ScNi4As2 (P4_2/mnm) by DFT-HSE06 → computed band-gap energy 0.0 eV
Cs2MnCl6 (Fm-3m), (110) surface, 10.7 Å film by DFT-HSE06 → computed band-gap energy 2.2 eV
HfRuPdGa (I-4m2) by WC → computed band-gap energy 0.0 eV
Ba5SrZrO8 (Immm) by GW (G0W0@HSE06) → computed band-gap energy 4.5 eV
Cu2CdGeSe2Te2 (P1) by r2SCAN0 → computed band-gap energy 1.7 eV
Pd5Ni4 (Immm), (010) surface, 8.0 Å film by DFT-r2SCAN → computed band-gap energy 0.0 eV
AuSn4 (I4_1/a) by optB86b-vdW → computed band-gap energy 0.0 eV
Mg3TiNi4 (P4/mmm) by HISS → computed band-gap energy 0.0 eV